Simulation summary

When Mg2Pb3S4Se [Imm2] (+2.25% shear strain between [001] and [100]) is calculated with BLYP+D3(BJ), the E_strain is 1.704 meV/atom and the τ is 0.971 GPa.

We ran PBE+D3(BJ) on ordered W0.5Mo0.5S2 [#187] (+3% biaxial (0001) strain at constant perpendicular cell length) and found that its E_strain is 26.32 meV/atom and its mean in-plane normal stress in the tension-positive convention is 7.896 GPa.

When AuCuSn8 [#21] ([100], [001] shear strain component = +3%) is calculated with PBEsol, the E_strain is 2.728 meV/atom and the τ is 1.217 GPa.

We ran SevenNet-0+D3(BJ) (machine-learned potential) on Ru2SnSeS2 [Pc] (-1% biaxial strain in the (010) plane) and found that its E_strain is 1.172 meV/atom and its mean in-plane normal stress in the tension-positive convention is -1.093 GPa.

When ordered W0.5Mo0.5O3 [#4] (ε_biax = -2% in the (001) plane) is calculated with PBEsol, the E_strain is 3.357 meV/atom and the mean in-plane normal stress in the tension-positive convention is -1.568 GPa.

When CdZn2O3 [Cm] (-1% uniaxial strain along [010]) is calculated with PBEsol, the E_strain is 0.458 meV/atom and the uniaxial stress (+ tensile, − compressive) is -0.807 GPa.

We ran MACE-MPA-0 (machine-learned potential) on NiAs-type NiTe [P63/mmc] (+1% biaxial strain in the (0001) plane, other dimensions held) and found that its E_strain is 2.559 meV/atom and its mean in-plane normal stress in the tension-positive convention is 2.139 GPa.

When KPd2O3 [R-3m] (-1% biaxial strain in the (0001) plane) is calculated with PET-OMat-S (machine-learned potential), the E_strain is 1.672 meV/atom and the mean in-plane normal stress in the tension-positive convention is -1.559 GPa.

When W3MoS4Se4 [#25] (ε_biax = +2% in the (010) plane) is calculated with PET-OMat-S+D3(BJ) (machine-learned potential), the E_strain is 11.17 meV/atom and the mean in-plane normal stress in the tension-positive convention is 4.622 GPa.

We ran PBE on B2NP [#160] (ε_biax = +1% in the (0001) plane) and found that its E_strain is 2.636 meV/atom and its mean in-plane normal stress in the tension-positive convention is 4.867 GPa.

When Nb3MoSe8 [#25] (ε_biax = -1.5% in the (010) plane) is calculated with PBE (remark: doubtful: it includes the strain energy of another functional's geometry), the E_strain is 8.313 meV/atom.

When In2Ga4ScAlSe12 [#1] (ε_biax = +1.5% in the (010) plane) is calculated with PBE (remark: doubtful: it includes the strain energy of another functional's geometry), the E_strain is -3.041 meV/atom.

When ordered Hf0.5Zr0.5O2 [#115] (+1.5% biaxial (001) strain at constant perpendicular cell length) is calculated with WC, the E_strain is 8.805 meV/atom and the mean in-plane normal stress in the tension-positive convention is 8.639 GPa.

When 3C-silicon carbide (ε_biax = -1% in the (111) plane) is calculated with r²SCAN, the E_strain is 4.480 meV/atom and the mean in-plane normal stress in the tension-positive convention is -6.357 GPa.

When In5BN4P2 [P3m1] (+2% biaxial strain in the (0001) plane) is calculated with PBEsol, the E_strain is 8.445 meV/atom and the mean in-plane normal stress in the tension-positive convention is 4.063 GPa.

When Cd2SeTe [P3m1] (-2% uniaxial strain along [1-100]) is calculated with PBEsol, the E_strain is 1.641 meV/atom and the uniaxial stress (+ tensile, − compressive) is -0.790 GPa.